First-principles data

Within AM05, BaSrNb2O6 (Fm-3m) (remark: without LO-TO splitting) is found to have a highest phonon wavenumber at q = 0 (without LO–TO splitting) of 736 1/cm. Within GGA-PBEsol, NaCaAt3 (P6_3/mmc) (at 3 gigapascals) (remark: without LO-TO splitting) is found to have a highest phonon wavenumber at q = 0 (without LO–TO splitting) of 277 1/cm.